Calculated properties

Formula  System  Method  Remark  Result
amorphous phase of InGaZnO4 (3 K/ps quench)  metal atom (of those within 4 Å) whose 1s level changes most at interstitial H (charge +1)  HSE06 on r²SCAN geometries  such values missed their lab check, which had only other elements; a learned potential made the glass; some sites include a lasting rearrangement of the glass  ¹¹⁵In C_Q magnitude (mean of 15 In sites) 261 MHz; ¹¹⁵In quadrupole coupling e²qQ/h (C_Q), smallest magnitude among 15 sites occupied by In 147 MHz; largest ¹¹⁵In NMR quadrupolar coupling magnitude C_Q among 15 sites where the atom in question is indium 379 MHz; SD (1σ) of abs(C_Q) for ¹¹⁵In over 15 In sites 66 MHz; average absolute ¹¹⁵In quadrupole coupling constant C_Q for the 7 sites where In is bonded to 5 O 289 MHz; average absolute ¹¹⁵In quadrupole coupling constant C_Q for the 8 sites where In is bonded to 6 O 235 MHz
amorphous InGaZnO_x (In/Ga/Zn molar ratio 4/2/3)  nearest metal to an H on metal at interstitial H (charge -1)  HSE06 on r²SCAN geometries  such values missed their lab check, which had only other elements; a learned potential made the glass; some sites include a lasting rearrangement of the glass; most sites probably have a lower form  ¹¹⁵In C_Q magnitude (mean of 14 In sites) 252 MHz; ¹¹⁵In quadrupole coupling e²qQ/h (C_Q), smallest magnitude among 14 sites occupied by In 92 MHz; largest ¹¹⁵In NMR quadrupolar coupling magnitude C_Q among 14 sites where the atom in question is indium 452 MHz; SD (1σ) of abs(C_Q) for ¹¹⁵In over 14 In sites 105 MHz; size of the quadrupole coupling C_Q of ¹¹⁵In (mean over the 6 sites where it's bonded to 4 O and 1 H) 316 MHz; size of the quadrupole coupling C_Q of ¹¹⁵In (mean over the 8 sites where it's bonded to 5 O and 1 H) 205 MHz